Computed values

optB88-vdW run on inverse perovskite Ca3SnO, under biaxial strain of +1.5% in the (111) plane finished: E_strain = 4.123 meV per atom, average in-plane stress (σxx + σyy)/2 (tensile > 0) = 2.039 GPa